First-principles data

Task: estimate the DFT (r2SCAN) result for Am₂O₂(CO₃) [Cmcm].
Answer: magnetic moment per atom 1.50 Bohr magnetons per atom

Task: estimate the DFT (r2SCAN) result for Ni5As [C2/m].
Answer: magnetic moment per atom 0.31 Bohr magnetons per atom

Task: estimate the DFT (r2SCAN) result for EuGdAlO₄ [I4mm].
Answer: magnetic moment per atom 0.00 Bohr magnetons per atom

Task: estimate the DFT (r2SCAN) result for La₁₂InSi₅ [Immm].
Answer: magnetic moment per atom 0.08 Bohr magnetons per atom

Task: estimate the DFT (r2SCAN) result for Hf₂FeSi [Cmcm].
Answer: magnetic moment per atom 0.17 Bohr magnetons per atom

Task: estimate the DFT (r2SCAN) result for Gd₅Y₁₁O₂₄ [P1].
Answer: magnetic moment per atom 0.17 Bohr magnetons per atom

Q: What does DFT (r2SCAN) give for TaCoRuPt [Pmmm]?
A: The magnetic moment per atom is 0.00 Bohr magnetons per atom.

Task: estimate the DFT (r2SCAN) result for HfFePtAl [F4̄3m].
Answer: magnetic moment per atom 0.00 Bohr magnetons per atom

Q: What does DFT (r2SCAN) give for Ta₃Co₅ [Cmcm]?
A: The magnetic moment per atom is 0.00 Bohr magnetons per atom.

Task: estimate the DFT (r2SCAN) result for Sr₈Ca₂Ag [Immm].
Answer: magnetic moment per atom 0.09 Bohr magnetons per atom

Task: estimate the DFT (r2SCAN) result for PuNbO₆ [R3̄].
Answer: magnetic moment per atom 0.00 Bohr magnetons per atom

Q: What does DFT (r2SCAN) give for Mg2Co3Ga4 [Fmmm]?
A: The magnetic moment per atom is 0.00 Bohr magnetons per atom.

Task: estimate the r2SCAN+U result for Mg₂Cr₂O₇ [P1̄].
Answer: magnetic moment per atom 0.18 Bohr magnetons per atom

Q: What does r2SCAN+rVV10 give for KBeTiTe3 [P21/m]?
A: The magnetic moment per atom is 0.17 Bohr magnetons per atom.

Q: What does DFT (r2SCAN) give for Ti₆ZnGe₃ [Cmcm]?
A: The magnetic moment per atom is 0.00 Bohr magnetons per atom.

Task: estimate the r2SCAN+rVV10 result for Na₂Ce₂USe₆ [C2/m].
Answer: magnetic moment per atom 0.18 Bohr magnetons per atom